With r²SCAN, we obtain for Sc4ZrN5 (I4/m) a crystal density of 4.93 g cm⁻³, a formation energy ΔEcp relative to the most competing phases of -1 meV per atom, an E_coh of 6.75 eV/atom and a DOS at EF of 0.15 per eV per atom. With r²SCAN, we obtain for SnS (Pnma) (temperature: 300, carriers: holes, doping: 19) a ratio of POP to total scattering rate for holes in the pristine crystal at T = 300 K of 89 %, an inverse hole lifetime due to polar phonons in the impurity-free crystal at 300 K of 39.8 per ps, a hole deformation potential of 5.7 eV and a high-frequency dielectric constant used as input to AMSET of 12.4. Calculations on Pb2La4I3 (P-3m1) with rev-vdW-DF2 yield a net magnetic moment μ of 0.0 μB per atom. With HSE, we obtain for Ag2RuF6 (C2/m) a calculated E_gap of 2.4 eV.